[HISS] ordered ScTe₀.₅Se₀.₅(112̄0) (space group #187), slab thickness = 5.8 Å (remark: doubtful): E_vac − EF = 3.1 eV